cuprostibite (dicopper antimonide), (100) facet, 9.9-Å-thick slab / vdW-DF2 / electron work function: 4.55 eV